Computed values

r2SCAN predicts that BiCoS in Pmn21, #31 (+2.25% (010) biaxial strain, out-of-plane dimension fixed) (remark: without LO-TO splitting) has an ω_max(Γ) of 295 1/cm.

WC predicts that LiS2Y in I41/amd, #141 (remark: without LO-TO splitting) has an ω_max(Γ) of 296 1/cm.

r2SCAN+rVV10 predicts that Ge3O4 in P21/c (+0.75% uniaxial strain along [001]) (remark: without LO-TO splitting) has an ω_max(Γ) of 792 1/cm.

r2SCAN+D3(BJ) gives monoclinic Ge2In2O7 (remark: without LO-TO splitting) an ω_max(Γ) of 1026 1/cm.